DFT results

formula & symmetry & functional & result \\
\hline
Fe2Co & Cmcm & r2SCAN & density of states at the Fermi energy 0.35 per eV per atom \\
Sr6CaSn(BO3)6 & R-3 & r2SCAN & electron density-of-states effective mass 0.68 m_0; N_c at room temperature 1.4e+19 per cm³; energy offset of the second conduction band from the first 1.71 eV; effective hole mass 19 m_0; hole density-of-states effective mass 21 m_0; effective density of states for holes at room temperature 2.4e+21 per cm³ \\
Nb2Ni3Si & R-3m & r2SCAN & mean atomic spin moment of niobium including its induced spin density 0.68 μB; mean atomic spin moment of nickel including its induced spin density 0.48 μB \\
DyCo4B4 & P4_2/nmc & r2SCAN & magnitude of e²qQ/h at the B site 0.586 MHz; position of the highest-frequency peak in the boron NQR spectrum 0.297 MHz \\